r2SCAN with a full core hole predicts that an O atom (neighbours Ga at 1.80 Å (which has 4 O), Ga at 1.83 Å (4 O), In at 2.17 Å (6 O)) in InGaZnO<sub>4</sub> (amorphous, low density, 5.53 g/cm³) (sample 7, generated by quenching, no defect introduced, smeared by 1 eV, energy axis anchored to the peak position measured for ZnO) (remark: such values missed their lab check; a learned potential made the glass) has an onset of the O K-edge absorption (where the cross-section reaches 0.25 Mb) of 532.61 eV, a centroid of the O K-edge absorption (over 528 to 548 eV) of 538.92 eV, a peak energy of the O K-edge absorption (1st of 3 peaks) of 534.3 eV, a peak energy of the O K-edge absorption (2nd of 3 peaks) of 537.1 eV and a peak energy of the O K-edge absorption (3rd of 3 peaks) of 546.8 eV.